Computed values

DFT (LDA) run on Si4C (11-20) (No. 160), 7.0 Å thick (remark: doubtful: it includes the strain energy of another functional's geometry) finished: surface energy = 1.08 J/m2
MEAM (force field) run on B2 cobalt aluminide (110) (No. 221), 18.1 Å thick finished: surface energy = 1.77 J/m2
PET-MAD-S 1.6 (machine-learned potential) run on beta-gallium oxide (110), 6.0 Å thick finished: surface energy = 1.33 J/m2
SevenNet-l3i5 (machine-learned potential) run on α-Bi2Pd (001) (No. 12), 11.2 Å thick finished: surface energy = 0.27 J/m2
DFT-PBEsol run on GaAl2AsSb2 (11-20) (No. 156), 6.4 Å thick (remark: doubtful: it includes the strain energy of another functional's geometry) finished: surface energy = 0.67 J/m2
PBE+D2 run on delta′-LiAl3 (111), 11.6 Å thick (remark: doubtful: it includes the strain energy of another functional's geometry) finished: surface energy = 1.13 J/m2
DFT (LDA) run on ordered GaP0.5As0.5 (11-20) (No. 160), 3.9 Å thick finished: surface energy = 0.71 J/m2
DFT-PBE run on Sc2O3 (R-3c), (0001) surface, 7.1 Å film (remark: doubtful: it includes the strain energy of another functional's geometry) finished: surface energy = 1.29 J/m2
PET-OMAD-S (machine-learned potential) run on epsilon-Au3In (100), 9.4 Å thick finished: surface energy = 0.81 J/m2
DFT (r2SCAN) run on Al4PAs2Sb (11-20) (No. 160), 4.1 Å thick (remark: doubtful: it includes the strain energy of another functional's geometry) finished: surface energy = 0.61 J/m2
DFT-PBEsol run on WC-type niobium nitride (11-20), 8.9 Å thick (remark: doubtful: it includes the strain energy of another functional's geometry) finished: surface energy = 3.20 J/m2
DFT (r2SCAN) run on rock-salt sodium fluoride (110), 11.3 Å thick finished: surface energy = 0.77 J/m2